tetragonal CoFe2 (I4/mmm); PBEsol; V/N 11 Å3/atom